With r²SCAN with semicore states, we obtain for an O atom (bonded to 1 In, 1 Ga and 1 Zn at 1.79 to 2.11 Å) in low-density amorphous InGaZnO4 (5.24 g/cm³) (defect-free quenched configuration #7) (remark: such values missed their lab check; a learned potential made the glass) a quadrupole coupling C_Q of ¹⁷O of 5.61 MHz.